First-principles data

Within PBEsol on r²SCAN geometries, bismuth in place of an tantalum atom in amorphous Ta4N5 (mean over sites) (remark: not checked against measurements; a learned potential made the glass; some hops differ from the host atom's; only 2 sites gave a value; sites were chosen for an easy hop of the host's atom) is found to have a binding energy of the solute–V_Ta pair at neighbouring sites (positive = bound) of -0.01 eV and an Ea(vacancy hop) − Ea(Ta self-hop), from barrier difference minus vacancy binding of -0.06 eV. An O atom (bonded to 1 Ga and 2 Zn; 3.42 Å from the defect) at interstitial H (charge -1; as a hydroxyl; nearest metals Ga at 2.5 Å, Ga at 2.8 Å, Ga at 2.8 Å, Ga at 2.8 Å and Zn at 3.2 Å) in amorphous Ga-Zn oxide (Ga:Zn = 5:1) was studied in HSE06 on r²SCAN geometries (remark: such values missed their lab check; a learned potential made the glass; metals trap two of the electrons), where its ¹⁷O quadrupole coupling constant (C_Q) equals 5.59 MHz. Within HSE06+D3(BJ), a regular Sn-Al bond with added F near the interface of amorphous Al2O3 on SnO(001) (0.7 Å into the SnO from interface 1) (remark: one site in one model) is found to have a total spin magnetic moment (q = +1) of 0.00 μB, a d_min of the F atom (bond to Al, q = +1) of 1.747 Å and a q_IAO(F), charge state +1 of -0.50 e. gaseous MoBr2(CO)4 (name: dibromotetracarbonylmolybdenum) was studied in G0W0@ωB97X-D3(BJ)//ωB97X-D3(BJ) (remark: not checked against measurements), where its EB of occupied level 1 (numbered from the HOMO, degenerate levels grouped) equals 8.2 eV, its EB of occupied level 2 (numbered from the HOMO, degenerate levels grouped) equals 8.8 eV, its EB of occupied level 3 (numbered from the HOMO, degenerate levels grouped) equals 9.4 eV, its EB of occupied level 4 (numbered from the HOMO, degenerate levels grouped) equals 9.8 eV, its EB of occupied level 5 (numbered from the HOMO, degenerate levels grouped) equals 10.3 eV and its EB of occupied level 6 (numbered from the HOMO, degenerate levels grouped) equals 10.6 eV. Al(CH3)2 on Al/Co-terminated CoAl(110) with 3.3 preadsorbed CH2CHCH2 per nm² (0.91 nm² cell) was studied in optB88-vdW//rev-vdW-DF2 (remark: the same calculation in rev-vdW-DF2 missed its lab check on clean surfaces), where its reaction energy of formation from solid aluminum, gaseous CH4 and gaseous H2 equals -0.21 eV. the reaction Co(iPr-amd)2* → Co(CH3CH(CH3)NC(CH2)NCH(CH3)CH3)(iPr-amd)* + H* on Si-terminated CoSi2(111) precovered with 4.0 CH3 per nm² (1.49 nm² cell, iPr-amd: N,N'-diisopropylacetamidinate) was studied in RPBE//rev-vdW-DF2 (remark: may be bound too weakly, as this method favours another spin; the reactant is unbound in this method, so this means little), where its activation energy from the adsorbed reactant equals 2.26 eV. Within LC-ωPBE-D3(BJ)/SMD//B3LYP-D4, the cleavage of the Si–N bond in the cluster model Si(OSiH3)2(NH2)–NHSiH3 of silicon oxynitride by two HF in water (3 further explicit waters, etchant at 1 mol/L, its parts already together, associative path) (remark: this method missed its lab check) is found to have a ΔGPC relative to isolated reactants (T = 25 °C) of -54.6 kJ mol⁻¹. Within LAK on r²SCAN+rVV10 geometries, 2H-phase WS2 (P63/mmc) with 1% Cl-for-S substitution (dopant concentration 3.7×10²⁰ cm⁻³) (bulk layered crystal, periodic array of neutral dopants, at the undoped r2SCAN+rVV10 lattice, site symmetry m, no spin-orbit coupling) (remark: not checked against measurements; another form is close in energy, and other methods may prefer it) is found to have an energy of the conduction-band valley at fractional position 0.25 along the K→H line relative to the conduction-band minimum, undoped host of 0.163 eV and a variation with doping of Ec − E_CBM for the valley at 0.25 of the way from K to H of 0.025 eV. Within PBEsol, a single C adatom on bare GaAs(110) (remark: the same calculation in r2SCAN+rVV10 missed its lab check on barriers; the adatom is metastable, as it's lower once it enters or rearranges the surface; it may sink or react before it hops; assumes that the spin changes freely along the path) is found to have a hopping diffusion barrier E_hop along the lowest-barrier direction of 1.082 eV and a second-lowest directional hopping barrier for surface diffusion of 2.423 eV. Within rev-vdW-DF2, the SiI3N(CH3)2 adsorbate on the Si termination of HfSi(210) (axis convention b < c < a) (remark: this method missed its lab check on binding energies; an adsorbate has partly split; some starts fell apart, so it may be short-lived) is found to have a harmonic Gibbs free energy of adsorption at 10 Pa and 200 °C of -1.14 eV, a harmonic Gibbs free energy of adsorption at 10 Pa and 300 °C of -0.86 eV and a harmonic Gibbs free energy of adsorption at 10 Pa and 400 °C of -0.59 eV. Within ωB97M-V//ωB97X-D3(BJ), the gas-phase H-loss channel [AsH2(NiPr2)]⁺ → [AsH(NiPr2)]⁺ + H (remark: not checked against measurements; the ion is at best metastable) is found to have a dissociation energy D_0 of 1.87 eV. A Cl atom (bonded to 3 Co of the surface) of the adsorbed product of the step BCl3 → BCl2* + Cl* on clean (0001) surface of cobalt (coverage 1.19 per nm²) was studied in RPBE ΔSCF on r²SCAN+rVV10 geometries (remark: its lab check passed, but had no case like this; the product may have lower forms), where its Cl 2p3/2 BE (vs. EF, one-point calibration to experiment) equals 198.75 eV. Within r²SCAN, cleavage on the (101) plane of Ga2O3 (space group C2/m, monoclinic) (β-gallia-type structure, axes b < c < a, β = 104°, a corrugated cut whose sides interlock by 1.27 Å, with Ga outermost on both sides) (remark: this cut was chosen for its relaxed work, and a flat one may break fewer bonds; on a k-mesh that may miss the band edges) is found to have a theoretical band-gap energy at an unrelaxed cleavage opening of 0.15 Å of 2.77 eV, a theoretical band-gap energy at an unrelaxed cleavage opening of 0.3 Å of 2.48 eV, a theoretical band-gap energy at an unrelaxed cleavage opening of 0.45 Å of 2.16 eV, a theoretical band-gap energy at an unrelaxed cleavage opening of 0.6 Å of 1.85 eV, a theoretical band-gap energy at an unrelaxed cleavage opening of 0.8 Å of 1.47 eV and a theoretical band-gap energy at an unrelaxed cleavage opening of 1.05 Å of 1.08 eV. An O atom (bonded to 1 In, 1 Ga and 1 Zn; 3.77 Å from the defect) at an O vacancy holding one H (charge -1; as H on metal; the missing O was bonded to 3 In; nearest metals In at 1.7 Å, In at 1.7 Å, In at 2.2 Å, Zn at 3.1 Å and Zn at 3.3 Å) in a-InGaZnO4 at a low density of 4.75 g/cm³ was studied in r²SCAN (remark: not checked against measurements; a learned potential made the glass; it may ionize in a larger cell; metals trap two of the electrons, and in HSE06 such forms are almost never as stable as charge +1; without the cell's charged background, about 0.2 eV higher per unit of positive charge; with the core hole its sign may differ), where its O 1s BE shift (initial state only) vs. mean O BE of the defect-free film equals 0.08 eV and its change in the atom's initial-state O 1s binding energy on introducing the defect equals 0.19 eV. near-interface N_O in an a-Al2O3/a-InGaZn4O7 stack (6.4 Å into the amorphous InGaZn4O7 from interface 1) was studied in HISS (remark: one site in one model; a nearby site is lower; a lower state of another sort isn't counted; includes a wider rearrangement of the stack; the same calculation in HSE06 missed its lab check), where its E(+5/+3) − EV, with EV of amorphous InGaZn4O7 equals 1.81 eV and its E(+5/+2) − EV, with EV of amorphous InGaZn4O7 equals 1.76 eV. Within r²SCAN+rVV10, the band of the rock of CH3 bonded to N (the highest in wavenumber of 4 such; one mode per cell) at the reacting site after the step SiMe3(NMe2) → SiMe3* + NMe2* on bare Al(111) (1.1 nm² cell) (remark: not checked against measurements; the product may have lower forms) is found to have an absolute IR intensity A per cell (E-field perpendicular to the surface) of 3.2 km/mol.